Simulation summary

We ran GAM on the (0001) facet of Ti2VMo2 (space group R-3m) (9.0 Å film) (remark: doubtful: it includes the strain energy of another functional's geometry) and found that its surface energy per unit area is 2.95 J m-2.

When W2RuPt (space group I4/mmm) is calculated with DFT-r2SCAN, the calculated bandgap energy is 0.00 eV.